Computed values

The (In$_{Ga}$–V$_{Ga}$) defect complex in gallium nitride (GaN) (charge 0, spin 3/2, about Cs symmetry) was studied in r2SCAN on HSE06 geometries, where its total spin-up minus spin-down population of the Ga atoms equals -0.05 electrons, its total spin-up minus spin-down population of the In atoms equals 0.00 electrons and its total spin-up minus spin-down population of the N atoms equals 3.05 electrons.

Within PBEsol on HSE06 geometries, the (N$_{O}$–S$_{O}$) defect complex in beta-gallium(III) oxide (C2/m, no. 12) (charge 0, spin 1/2, on the O site with 3 Ga at a mean 1.91 Å and the O site with 3 Ga at a mean 1.87 Å, about C1 symmetry) (remark: this charge is never the stable one) is found to have a total spin-up minus spin-down population of the Ga atoms of 0.00 electrons, a total spin-up minus spin-down population of the N atoms of 0.77 electrons, a total spin-up minus spin-down population of the O atoms of 0.20 electrons and a total spin-up minus spin-down population of the S atoms of 0.04 electrons.